Computed values

According to transition-state theory on HSE06-D3(BJ)//r²SCAN+rVV10, (cyclopentadienyl)tris(dimethylamido)hafnium adsorbed on a full inhibitor layer of hexafluoroacetylacetone (enol) (bound by Hhfac + NH2* → C5HO2F6* + NH3; 1.7 per nm²) on amorphous Si3N4 with 4.3 NH2 and 4.3 NH per nm² (1.16 nm² cell, gas at 10 Pa) (remark: not checked against measurements; one patch of a glass that a learned potential made; the slab has a lower form; with estimated vibrations) has a log10(θ) at adsorption-desorption equilibrium for the intact molecule, 250 °C, reactions ignored of -10.3.

At the ωB97M-V/SMD//B3LYP-D4 level, the second transition state (TS2) in the mechanism by which HF cleaves the Si–Ge bond of SiH$_{2}$(OH)-Ge(GeH$_{3}$)$_{3}$ (a cluster representing SiGe) in water (3 further explicit waters, etchant at 1 mol/L, associative path; at this point: Si-Ge breaks) shows a WBI of the Si–Ge bond to the leaving group of 0.28, an IAO partial charge of the central Si of 1.36 e and a q$_{IAO}$(leaving Ge) of -0.38 e.

According to r²SCAN, aluminium (space group Fm$\bar{3}$m) (in tension along [221], other stresses relaxed) has a transverse strain along [1$\bar{1}$0] at 1% tensile strain of -0.2 %, a transverse strain along [1$\bar{1}$0] at 2.5% tensile strain of -0.6 %, a transverse strain along [1$\bar{1}$0] at 5% tensile strain of -1.0 %, a transverse strain along [1$\bar{1}$0] at 7.5% tensile strain of -1.5 %, a transverse strain along [1$\bar{1}$0] at 10% tensile strain of -1.8 % and a transverse strain along [1$\bar{1}$0] at 12.5% tensile strain of -2.1 %.

At the r²SCAN on r²SCAN+rVV10 geometries level, a C atom (bonded to O and 2 C) of intact adsorbed acetone on 0.25 ML O(fcc)/Ir(111)-(2×2) (coverage 0.98 per nm²) shows a ground-state QTAIM charge of C of 0.88 e, an atoms-in-molecules (AIM) charge on C with the core vacancy present and its charge counted of -0.23 e and a Bader electrons gained by the adsorbate upon core-hole creation (overestimates the charge transfer) of 0.98.

According to r²SCAN, the V$_{O}$-As$_{Si}$ associate in alpha-quartz silicon(IV) oxide (net spin 1 μB at charge +2 and 0 μB at charge +1, in a metastable form at charge +1) (remark: it has rearranged away from the named sites; an unsure charge correction; this method missed its lab check) has a transition level ε(1+/2+) measured from the VBM of 0.26 eV and a transition level ε(1+/2+) measured down from the CBM of 6.35 eV.

According to ωB97M-V//ωB97X-D3(BJ), the appearance of Cl⁺ from gaseous CrCl$_{2}$ under electron impact (co-products: CrCl + 2 e⁻) (remark: not checked against measurements) has a 0 K thermochemical threshold energy of 16.79 eV.

According to r²SCAN+rVV10//rev-vdW-DF2, the decomposition of surface-bound CH$_{3}$CH$_{2}$CH$_{2}$ to surface-bound CH$_{3}$CH$_{2}$CH and hydrogen adatom on Mo(321) (remark: the same calculation in rev-vdW-DF2 missed its lab check) has an activation energy (E$_{a}$) relative to the adsorbed reactant state of 0.70 eV.

According to ωB97X-D3(BJ), gaseous AuMe3 (name: trimethylgold) has a shortest centre–ligand Au–C bond distance of 2.014 angstrom, a center-to-ligand d$_{max}$(Au–C) of 2.087 angstrom, a smallest ∠(C–Au–C) of 90 ° and a widest C–Au–C angle of 177 °.

According to scalar-relativistic PBE0, an isolated neutral Ar–Lu atom pair (lowest electronic state found, relative to the separate atoms) (remark: not checked against measurements) has a pair interaction energy at an interatomic distance of 3.5 Å of 0.053 eV.

At the optB88-vdW//rev-vdW-DF2 level, wurtzite AlN (space group P63mc) (remark: not checked against measurements) shows an enthalpy of formation of -1.66 eV/atom. Experiment gives it a formation enthalpy of -318 kJ/mol (hexagonal, 298.15 K).

At the RPBE//rev-vdW-DF2 level, cyclo[CH2CH2CH2CH2CH2] adsorbed on Si-terminated C49-TiSi2(021) (axes a < c < b) (remark: the same calculation in rev-vdW-DF2 missed its lab check) shows an adsorption energy ΔE$_{ads}$ (exothermic negative) of 0.20 eV and a formation energy relative to CH$_{4}$(g) and H$_{2}$(g) of 4.30 eV.

At the PBEsol on r²SCAN+rVV10 geometries level, a free-standing (111) film of 10 cation layers cut from polar orthorhombic (Pca21) ZrO2 (polar axis c, with 1 × (OH⁻ added on the positive face and H⁺ added on the negative face) per 46 Å² cell) (remark: not checked against measurements; sensitive to the arrangement of H) shows a vacuum level difference between the polar faces (positive minus negative) of 0.56 eV.

According to r²SCAN, polar orthorhombic (Pca21) ZrO$_{2}$ with Al on 12.5% of the cation sites and compensating vacancies on 3.12% of the O sites, with the dopants filling adjacent cation planes in turn, normal to the polar phase's b axis (stress-free, Zr28Al4O62 cell) (remark: the polar phase is strongly distorted; linear only in small fields) has a direction-averaged clamped-strain static permittivity of 31.6, a static relative permittivity ε$_{r}$ along the long axis a at constant strain of 20.7, a static dielectric constant along b at fixed strain of 28.9 and a static dielectric tensor component ε$_{33}$ at fixed strain, with 3 along the polar axis c of 45.1.

At the rev-vdW-DF2 with HSE06 band edges level, Ag$_{i}$ in 3C-carborundum (with the pure elements as reservoirs) (remark: a lower state may be missing; not checked against measurements) shows a formation energy (E$_{F}$ = E$_{g}$/2) of 9.29 eV and a stable charge state q at midgap E$_{F}$ of 1 e.

According to LAK on r²SCAN geometries, an O vacancy (charge +1; the missing O was bonded to 4 Zn; nearest metals Zn at 1.8 Å, Zn at 1.8 Å, Zn at 1.9 Å, Zn at 2.1 Å and Ga at 3.4 Å) in amorphous InGaZnO_x (In/Ga/Zn molar ratio 5/1/6) (remark: not checked against measurements; a learned potential made the glass; it may ionize in a larger cell; this form is never the stable one in HSE06) has an rms EPR linewidth ΔB$_{rms}$ (whole pattern, In, Ga and H hyperfine structure) of 16.1 mT, a second-moment width √M$_{2}$ of the full In, Ga and H ESR hyperfine envelope omitting the nucleus with the largest share of M$_{2}$ of 12.6 mT and a fractional spin participation ratio in a supercell of approximately 160 atoms of 0.089.

At the ωB97X-D3(BJ) level, gaseous BOCl⁺ (doublet, cation of: chlorooxoboron) shows a ZPE of 0.192 eV.

At the HSE06 + Boltzmann transport with a constant mean free path level, La7Pd3 (space group P63mc) (r2SCAN structure) (remark: the same calculation in r2SCAN missed its lab check) shows an effective carrier density derived from the magnitude of the averaged Hall coefficient at 295 K of 1.73 ×10²² cm⁻³ and a μ$_{H}$/λ at 295 K (mean free path λ in nm) of 1.11 cm²/(V s).

At the r²SCAN on r²SCAN+rVV10 geometries level, a C atom (in C8H10O2Ru; bonded to 2 H, C and Ru; one of 2 alike) of the adsorbed product of the step Ru(dmbd)(CO)3 → Ru(dmbd)(CO)2* + CO* (dmbd = 2,3-dimethylbutadiene) on adsorbate-free W(110) (coverage 0.88 per nm²) (remark: the product may have lower forms) shows a ground-state QTAIM charge of C of -0.10 e, an atoms-in-molecules (AIM) charge on C with the core vacancy present and its charge counted of -1.21 e, a Bader electrons gained by the adsorbate upon core-hole creation (overestimates the charge transfer) of 0.85 and an initial-state ΔBE(C 1s) range across like atoms (max − min) of 0.21 eV.

At the r²SCAN level, Cu$_{Si}$ in elemental silicon (charge -1) (remark: rough, as its electronic state depends on the k-points) shows a Cu off-site displacement Δr of 0.04 angstrom.

At the transition-state theory on r²SCAN+rVV10 level, the reaction Mo(CO)6 → Mo(CO)5* + CO at a full inhibitor layer of butyl(dimethylamino)dimethylsilane (bound by SiMe2(nBu)(NMe2) + H* → SiC6H15* + C2H7N; 2.7 per nm²), less one molecule per cell, on amorphous Al2O3 with 7.2 OH per nm² (1.11 nm² cell, gas at 10 Pa) (remark: not checked against measurements; one patch of a glass that a learned potential made; the reference layer relaxed to a lower form; the slab has a lower form; with estimated vibrations) shows a lg(r$_{net}$ / s⁻¹) per site, competing pathways excluded, T = 150 °C of -14.3, a lg(r$_{net}$ / s⁻¹) per site, competing pathways excluded, T = 250 °C of -11.6 and a lg(r$_{net}$ / s⁻¹) per site, competing pathways excluded, T = 350 °C of -9.8.

At the ωB97M-V//ωB97X-D3(BJ) level, the gas-phase dissociation AlH2(NCO)⁺ → AlH2 + NCO⁺ (remark: not checked against measurements) shows a dissociation energy at 0 K of 6.52 eV.

At the r²SCAN level, a Ga atom (with a share of the trapped electrons; neighbours O at 1.87, 1.94 and 2.11 Å; nearest metal Zn at 2.33 Å; 1.09 Å from the defect) at an O vacancy holding one H (charge -1; as H on metal; the missing O was bonded to 2 In and 1 Zn; nearest metals Ga at 1.1 Å, Zn at 1.8 Å, Zn at 2.0 Å, In at 3.3 Å and Zn at 3.4 Å) in amorphous InGaZnO_x (In/Ga/Zn molar ratio 3/1/1) (remark: such values missed their lab check; a learned potential made the glass; it may ionize in a larger cell; metals trap two of the electrons, and in HSE06 such forms are almost never as stable as charge +1; the sign means little, as η is near 1) shows a ⁷¹Ga quadrupole coupling constant (C_Q) of 35.6 MHz and an EFG asymmetry parameter η of 0.95.

At the PBE0-D3(BJ)//ωB97X-D3(BJ) level, the reaction AlOBr(g) → AlO(g) + Br(g) (remark: not checked against measurements) shows a dissociation energy at 0 K of 3.64 eV.

At the PBEsol ΔSCF on r²SCAN+rVV10 geometries level, a C atom (bonded to 2 H, N and C; one of 8 alike) of gaseous tetrakis(diethylamido)titanium (Ti(NEt2)4) (isolated molecule) shows a C 1s binding energy (referenced to the vacuum level, calibrated to one measured line) of 290.65 eV and a C 1s BE shift from C with 4 bonded H neighbors in CH$_{4}$ vapor of -0.19 eV.

At the CCSD(T)//ωB97X-D3(BJ) level, the gas-phase dissociative ionization e⁻ + AsMe2(NHMe) → AsMe2⁺ + NHMe + 2 e⁻ (remark: not checked against measurements) shows a 0 K thermochemical threshold energy of 10.58 eV.

According to binary-encounter-Bethe (BEB) theory on Hartree-Fock orbitals with an ωB97M-V threshold, gaseous LaHCl2 (name: dichlorohydridolanthanum) (remark: not checked against measurements; Hartree-Fock's electronic state may differ from DFT's) has a maximum total electron ionization cross section σ$_{max}$ of 12.2 Å² and an electron energy at the ionization cross section maximum of 66 eV.

According to PBEsol + defect scattering theory, C$_{Si}$ in pentamolybdenum trisilicide (space group I4/mcm) (the 8h Si site) (remark: not checked against measurements) has an isotropic average of the dilute-limit defect resistivity per at.% of 32.6 μΩ cm per at.%.

According to ωB97M-V//ωB97X-D3(BJ), the gas-phase dissociation AlH(OH2)⁻ (in loosely held pieces) → Al(OH2)⁻ (rearranged) + H (remark: not checked against measurements) has a dissociation energy at 0 K of 0.44 eV.

At the PBEsol ΔSCF on HSE06 geometries level, the mean line of the regular O atoms inside the amorphous Al2O3 in a stack of amorphous Al$_{2}$O$_{3}$ on an amorphous InGaZnO$_{4}$ substrate (remark: one small model of the interface; the band offset between the layers probably has the wrong sign) shows an O 1s core-level binding energy referenced to the a-InGaZnO$_{4}$ VBM (calibrated against one experimental line) of 529.45 eV.

According to ωB97M-V//ωB97X-D3(BJ), gaseous Ru(Me-amd)2 (name: bis(N,N'-dimethylacetamidinato)ruthenium) (remark: more diffuse functions might bind the anion more) has a Ru 4d character of the excess-electron orbital in the relaxed anion of 88 %, a C 2p character of the excess-electron orbital in the relaxed anion of 10 % and a root-mean-square (RMS) radius of the orbital occupied by the extra electron in the geometry-optimized anion of 1.5 angstrom.

According to PBEsol, ZnO (space group P63mc) (wurtzite structure, in shear on (10-11) along [-12-10], other stresses relaxed) has a τ$_{true}$(γ = 31.5%) of 6.34 GPa.

According to LAK ΔSCF on r²SCAN geometries, an O atom (of a hydroxyl; neighbours Ga at 1.85 Å (which has 4 O), Zn at 2.18 Å (5 O); H at 0.972 Å; 0.97 Å from the defect) at interstitial H (charge +1; as a hydroxyl; nearest metals Ga at 2.4 Å, Zn at 2.5 Å, Ga at 3.1 Å, In at 3.2 Å and Zn at 3.7 Å) in amorphous InGaZnO_x (In/Ga/Zn molar ratio 3/2/1) (remark: a learned potential made the glass; without the cell's charged background, about 0.2 eV higher per unit of positive charge) has an O 1s core-level shift (CLS) from the mean O binding energy in the pristine film of 2.06 eV.